Computed values

* Ti₂PS [R3m]: r²SCAN V/N 15.4 A^3/atom
* La₄SiBiN [Cmcm]: r2SCAN+rVV10 bismuth 6s occupation number per atom 1.6, DOS-weighted average of E − EF over occupied Bi 6s states -11.04 eV, bismuth 6p occupation number per atom 3.7, DOS-weighted average of E − EF over occupied Bi 6p states -2.59 eV, nitrogen 2p occupation number per atom 3.8, DOS-weighted average of E − EF over occupied N 2p states -3.32 eV
* La2Rh4PdSb3 [P-4m2]: r²SCAN ωp 2.82 eV, √⟨v_F²⟩ 3.47 ×10⁵ m/s, electrical resistivity times electron MFP 23.9 ×10⁻¹⁶ Ω m², plasma frequency along the direction where it is lowest 1.88 eV, plasma frequency along the direction where it is highest 3.18 eV, electrical resistivity times electron mean free path (ρ·λ) for transport along the best axis 18.8 ×10⁻¹⁶ Ω m²
* LiGdCu₂P₂ [P3̄m1]: r²SCAN product of resistivity and electron mean free path along the least favourable axis 113 ×10⁻¹⁶ Ω m², spin polarization P of the electric current 89 %
* CaCr₃(BO₃)₄ [R32]: r2SCAN+U product of resistivity and electron mean free path along the least favourable axis 98.2 ×10⁻¹⁶ Ω m², spin polarization P of the electric current 100 %
* Mg₅InSn₆ [Immm]: r²SCAN bulk modulus K 50 GPa
* C5H9Cl4FeN2 [P21]: r2SCAN+rVV10 magnetic moment 0.00 Bohr magnetons per atom
* CrPd4PtP [P4/mmm]: r²SCAN calculated energy band gap 0.00 eV
* BiInTeO₆ [P3̄1c]: r²SCAN mean atoms-in-molecules (AIM) charge on Bi 2.11 e, mean atoms-in-molecules (AIM) charge on In 2.00 e, mean atoms-in-molecules (AIM) charge on Te 3.40 e, mean atoms-in-molecules (AIM) charge on O -1.25 e
* Y2Co17 [R-3m]: r²SCAN m(Y) -0.27 Bohr magnetons
* La2YMgFe [P4/mmm]: r²SCAN zz component of the La electric-field-gradient tensor in its principal axis system 23.5 ×10²¹ V/m², asymmetry parameter of the electric field gradient at La 0.51, abs(CQ) for La 117 MHz, frequency of the uppermost La NQR line 24.4 MHz, zz component of the Y electric-field-gradient tensor in its principal axis system -10.2 ×10²¹ V/m², asymmetry parameter of the electric field gradient at Y 0.00
* Ba₂CuMoO₆ [C2/m]: r²SCAN magnetic moment 0.00 Bohr magnetons per atom
* Pd₃Si [I4̄]: r²SCAN E_f -0.58 eV per atom; vs experiment: Pd3Si (Pnma): formation enthalpy = -252.3 kJ/mol
* PdGa2Al [Cmcm]: r²SCAN palladium 4d occupation number per atom 9.2, DOS-weighted average of E − EF over occupied Pd 4d states -4.43 eV, gallium 4s occupation number per atom 1.1, DOS-weighted average of E − EF over occupied Ga 4s states -6.70 eV, gallium 4p occupation number per atom 2.1, DOS-weighted average of E − EF over occupied Ga 4p states -4.04 eV
* copper(I) dicyanamide [Cmcm]: HSE calculated minimum direct band gap 3.62 eV, calculated fundamental gap including spin–orbit effects 3.38 eV
* C₁₀H₁₀Na₂O₈S₂ [P2₁/c]: r2SCAN+rVV10 B/G ratio 1.32, longitudinal sound velocity 3.65 km/s, shear wave velocity 2.24 km/s, average acoustic velocity 2.47 km/s, Debye temperature (ΘD) 339 K, κ_min 0.96 W m⁻¹ K⁻¹
* Ba₂Ni₂Rh [R3̄m]: r2SCAN+rVV10 net magnetization 0.063 T, spin polarisation P(EF) -12 %
* Mn₂AtBr₃ [P3̄m1]: r2SCAN+U+rVV10 shifted to the HSE06 gap index of refraction at 589 nm for light polarized perpendicular to the c-axis 2.14, index of refraction along c at a wavelength of 589 nm 2.10
* Co₃Pt [Pmmm]: r²SCAN lightness in the CIE L*a*b* color space 84, a* (CIELAB colour) -1, CIELAB b* (+ yellow, − blue) 3, C*ab 3
* Rb₂PbSnBr₆ [P2₁/c]: r2SCAN+rVV10 centre of gravity of the occupied Sn 5s states with respect to the top of the valence band -5.52 eV, tin 5p occupation number per atom 1.5, bromine 4p occupation number per atom 5.5, centre of gravity of the occupied Br 4p states with respect to the top of the valence band -2.73 eV
* ScPd₉Sb₂ [P4/mmm]: r²SCAN ε2^inter(3 eV) 15, ε2^inter(5 eV) 7.3
* C₄H₆NiS₆ [P2₁/c]: r2SCAN+rVV10 shifted to the HSE06 gap static refractive index n(0) 2.18, clamped-ion dielectric permittivity ε(∞) 4.76, refractive index at 589 nm 2.61, long-wavelength refractive-index anisotropy 0.545, double refraction for 589 nm light 1.155, energy at which direct absorption first reaches 1 per micrometre 2.01 eV
* ScNiIn [P6̄2m]: r²SCAN interband ε2 averaged over 800–2500 nm 29
* Sr₂Rh₃Sn [R3̄m]: r²SCAN unscreened Drude plasma energy 3.82 eV, minimum unscreened plasma energy over polarizations 3.47 eV, energy of the lowest plasmon mode 10.92 eV, −ε1/ε2 at 633 nm 0.31, αs (opaque sample) 41 %, VLT (10 nm film) 28 %